1. tetragonal GaGe2Sb in #122, at 4.5 GPa: MACE-MPA-0 (machine-learned potential) (remark: without LO-TO splitting) highest Γ-point phonon frequency 283 cm⁻¹
2. tetragonal K3In2Br5 in #139, +3.38% shear strain between [110] and [001]: HSE06 (remark: without LO-TO splitting) highest Γ-point phonon frequency 133 cm⁻¹
3. rhombohedral Sn2AlTaO6 in #148: MACE-MPA-0 (machine-learned potential) (remark: without LO-TO splitting) highest Γ-point phonon frequency 780 cm⁻¹
4. Cd2Zn3S3Se2 in Imm2, +3% biaxial strain in the (010) plane, other dimensions held: r²SCAN (remark: without LO-TO splitting) highest Γ-point phonon frequency 289 cm⁻¹